solid Hf(C13H14)(OMe)(Me) (C13H14 has SMILES CC(C)(c1ccc[cH-]1)c1ccc[cH-]1), molecular crystal, space group P21/c, 4 formula units per primitive cell, hypothetical packing copied from the Zr analogue | rev-vdW-DF2 (remark: this method missed its lab check on differences between like compounds; this functional's sublimation energies depend on the pseudopotentials) | electronic energy change on sublimation (no vibrational terms) 112.3 kJ/mol | latent heat of sublimation at 298 K 107.9 kJ/mol | energy cost of breaking up the lattice into free molecules without geometry relaxation 116.3 kJ/mol | negative of the monomer deformation energy in the crystal (−E_def) -4.0 kJ/mol
sublimation Zn(C4H7O2)2(s) → Zn(C4H7O2)2(g) (C4H7O2 has SMILES CC(C)C(=O)[O-]), chain structure, space group P21, 4 formula units per primitive cell | r2SCAN+rVV10//rev-vdW-DF2 (remark: the same calculation in rev-vdW-DF2 missed its lab check on differences between like compounds; the volume may be wrong, to judge by measurements) | electronic energy change on sublimation (no vibrational terms) 207.4 kJ/mol | Δ_subH at 298 K (approximated by static Δ_subE − 2RT) 202.4 kJ/mol
solid W(C2HF2N)(CO)5 (C2HF2N has SMILES [C-]#[N+]C(F)F), P-1 molecular solid, 2 f.u. in each primitive cell, hypothetical packing borrowed from the analogous chromium compound | rev-vdW-DF2 (remark: this method missed its lab check on differences between like compounds; this functional's sublimation energies depend on the pseudopotentials) | electronic energy change on sublimation (no vibrational terms) 92.3 kJ/mol | latent heat of sublimation at 298 K 86.6 kJ/mol | energy cost of breaking up the lattice into free molecules without geometry relaxation 93.6 kJ/mol | negative of the monomer deformation energy in the crystal (−E_def) -1.3 kJ/mol
solid C3H9B (SMILES CB(C)C), molecular crystal, space group C2/c, Z = 4 in the primitive cell | PBE0-D4//rev-vdW-DF2 (remark: the same calculation in rev-vdW-DF2 missed its lab check on differences between like compounds; the volume may be wrong, to judge by measurements) | electronic energy change on sublimation (no vibrational terms) 31.2 kJ/mol | latent heat of sublimation at 298 K 25.9 kJ/mol | DFT-D4 dispersion term in the electronic sublimation energy 35.6 kJ/mol
the sublimation 1/2 Zn2(C9H18NS2)4(s) → ZnC18H36N2S4(g) (C9H18NS2 has SMILES CCCCN(CCCC)C(=S)[S-]), molecular crystal, space group P21/c, 4 formula units per primitive cell, an ordered model of a disordered crystal | PBE0-D4//rev-vdW-DF2 (remark: the same calculation in rev-vdW-DF2 missed its lab check on differences between like compounds) | electronic energy change on sublimation (no vibrational terms) 171.5 kJ/mol | Δ_subH at 298 K (approximated by static Δ_subE − 2RT) 166.5 kJ/mol
solid Sr(C5Me5)2(thf)2, molecular crystal, space group C2/c, Z = 4 in the primitive cell | r2SCAN-D4//rev-vdW-DF2 (remark: the same calculation in rev-vdW-DF2 missed its lab check on differences between like compounds) | electronic energy change on sublimation (no vibrational terms) 161.3 kJ/mol | Δ_subH at 298 K (approximated by static Δ_subE − 2RT) 156.3 kJ/mol | DFT-D4 dispersion term in the electronic sublimation energy 94.9 kJ/mol
solid Nb(acac)(OEt)4, P21/c molecular solid, 4 f.u. in each primitive cell, hypothetical packing borrowed from the analogous tantalum compound | r2SCAN+rVV10//rev-vdW-DF2 (remark: the same calculation in rev-vdW-DF2 missed its lab check on differences between like compounds) | electronic energy change on sublimation (no vibrational terms) 137.9 kJ/mol | Δ_subH at 298 K (approximated by static Δ_subE − 2RT) 132.9 kJ/mol
solid Co(C8H12)(C9H7) (C8H12 has SMILES CC1=C(C)C(C)=C1C, C9H7 has SMILES c1cc[c-]2cccc2c1), molecular crystal, space group P21, 2 formula units per primitive cell | rev-vdW-DF2 (remark: this method missed its lab check on differences between like compounds; this functional's sublimation energies depend on the pseudopotentials) | electronic energy change on sublimation (no vibrational terms) 104.3 kJ/mol | latent heat of sublimation at 298 K 98.5 kJ/mol | energy cost of breaking up the lattice into free molecules without geometry relaxation 108.0 kJ/mol | negative of the monomer deformation energy in the crystal (−E_def) -3.7 kJ/mol
solid Hf(C6H7N2)2(NMe2)2 (C6H7N2 has SMILES CN=c1cccc[n-]1), molecular crystal, space group Fdd2, 2 formula units per primitive cell, hypothetical packing copied from the Ti analogue | r2SCAN-D4//rev-vdW-DF2 (remark: the same calculation in rev-vdW-DF2 missed its lab check on differences between like compounds) | electronic energy change on sublimation (no vibrational terms) 119.2 kJ/mol | Δ_subH at 298 K (approximated by static Δ_subE − 2RT) 114.3 kJ/mol | DFT-D4 dispersion term in the electronic sublimation energy 81.4 kJ/mol
solid C9H18N3O6Sb (SMILES CN(C)C(=O)[O][Sb]([O]C(=O)N(C)C)[O]C(=O)N(C)C), molecular crystal, space group P21/c, Z = 4 in the primitive cell | rev-vdW-DF2 (remark: this method missed its lab check on differences between like compounds; this functional's sublimation energies depend on the pseudopotentials) | electronic energy change on sublimation (no vibrational terms) 149.0 kJ/mol | Δ_subH at 298 K (approximated by static Δ_subE − 2RT) 144.1 kJ/mol | energy cost of breaking up the lattice into free molecules without geometry relaxation 188.8 kJ/mol | negative of the monomer deformation energy in the crystal (−E_def) -39.8 kJ/mol
sublimation 1/2 Ga2(C5H9O2)2(Et)4(s) → GaC9H19O2(g) (C5H9O2 has SMILES [O-]CC1CCCO1), P21/c molecular solid, 4 f.u. in each primitive cell, hypothetical packing borrowed from the analogous aluminum compound | r2SCAN-D4//rev-vdW-DF2 (remark: the same calculation in rev-vdW-DF2 missed its lab check on differences between like compounds) | electronic energy change on sublimation (no vibrational terms) 129.8 kJ/mol | Δ_subH at 298 K (approximated by static Δ_subE − 2RT) 124.8 kJ/mol
solid Mg(thd)2(tmeda), molecular crystal, space group P21/c, 4 formula units per primitive cell, an ordered model of a disordered crystal | r2SCAN+rVV10//rev-vdW-DF2 (remark: the same calculation in rev-vdW-DF2 missed its lab check on differences between like compounds) | electronic energy change on sublimation (no vibrational terms) 142.2 kJ/mol | Δ_subH at 298 K (approximated by static Δ_subE − 2RT) 137.3 kJ/mol